Simulation summary

| Crystal | Symmetry | Theory | Result |
|---|---|---|---|
| TmPt9Sn2 | P-3m1, No. 164 | DFT-r2SCAN | cell volume per atom 16.4 Å3/atom |
| Ba32Y15IrO48F16 | Cm, No. 8 | DFT-r2SCAN | formation enthalpy -3.41 eV atom⁻¹ |